crystal & system & method & closest Mg–H distance [Å] \\
\hline
single Mg atom on suspended h-BN monolayer with a tetravacancy centred on one N whose 6 edge atoms are each terminated by one H & at the top of the penetration barrier & r2SCAN+rVV10 & 2.22 \\